1. monoclinic Nb4O9I2 (C2/m): r2SCAN+rVV10 modulus of rigidity (G) 33 GPa, Young modulus 84 GPa